Calculated properties

Within LAK on r²SCAN geometries, an O atom (bonded to 1 In and 3 Zn at 2.01 to 2.11 Å) in amorphous In-Zn oxide (In:Zn = 2:1) (defect-free, quenched sample 6) (remark: such values missed their lab check; a learned potential made the glass) is found to have a nuclear quadrupole coupling constant C_Q of ¹⁷O of -2.91 MHz.
An O atom (bonded to 3 Ga at 1.85 to 2.00 Å) in amorphous Ga-Zn mixed oxide with a molar Ga-to-Zn ratio of 5:1 (defect-free, quenched sample 4) was studied in r²SCAN with semicore states (remark: such values missed their lab check; a learned potential made the glass), where its nuclear quadrupole coupling constant C_Q of ¹⁷O equals 4.24 MHz.
A Ga atom (bonded to 3 N at 1.95 to 2.00 Å; 1.9 Å from the defect's centre; 4.1 Å into the GaN from the interface at the N face (000-1) of GaN) at an N vacancy (charge 0; spin moment 1 μB; 3.6 Å into the GaN from the interface at the N face (000-1) of GaN) in a stack of pseudomorphic Al0.25Ga0.75N/GaN(0001) was studied in HSE06 ΔSCF (remark: atoms' shifts narrowly missed their lab check; one small model of the interface; the alloy is an ordered stand-in; the mean of any spin-split line; includes a move of the unpaired electrons, which photoemission may not show), where its Ga 2p core-level shift relative to the same atom in the defect-free structure equals -0.21 eV.
Within PBEsol, the B step (close-packed, with a triangular microfacet) on the (111) surface of Ni (space group Fm-3m) (unreconstructed, one layer high, from the vicinal (221) surface with terraces 7.1 Å wide, mean over the Ni atoms with 9 neighbours within 2.94 Å) is found to have an outward relaxation perpendicular to the vicinal surface relative to the bulk-terminated position of -0.03 Å, an average change from bulk in the lengths of bonds to neighboring atoms of -0.7 %, an occupied d-band center relative to the Fermi level of -1.83 eV and a site-resolved magnetic moment of 0.69 μB.
Cd on Si's site at the 90° Shockley partial in Si (space group Fd-3m) (Burgers vector 1/6⟨112⟩, line along ⟨110⟩, glide plane (111), core structure: glide set, with the single-period reconstruction, one defect per 15.4 Å of line) was studied in r2SCAN, where its shortest interatomic distance from Cd in the bulk crystal (charge state -1) equals 2.48 Å, its net charge on the cadmium atom from Löwdin population analysis, for the bulk defect with total charge -1 equals 1.28 e and its Hirshfeld moment on the Cd atom in the bulk crystal (q = -1) equals 0.14 μB.
Within PBEsol, NbN (space group Fm-3m) (in uniaxial strain normal to (100), lateral lattice held) (remark: not checked against measurements; in r2SCAN the structure is unstable, or nearly so, even before it's strained; earlier instabilities weren't tested) is found to have a uniaxial-strain ideal strength σ_ideal at the first Cauchy stress maximum of 36.5 GPa and an engineering strain corresponding to the ideal tensile strength of 15 %.
the gas-phase dissociation PMe2(NiPr2) → PMe2 + NiPr2 was studied in PBE0-D3(BJ)//ωB97X-D3(BJ) (remark: not checked against measurements), where its D_0 equals 2.77 eV.
the reaction of HCl with Sn(OH)3(NHSnF3) in water to give SnF3Cl and Sn(OH)3(NH2) (undissociated molecules at 1 mol/L in pure water, no explicit solvent) was studied in DLPNO-CCSD(T)/CBS//B3LYP-D4 plus ωB97M-V/SMD solvation (remark: checked against only a few measurements), where its free energy of reaction ΔGr (T = 25 °C) equals -43.5 kJ/mol.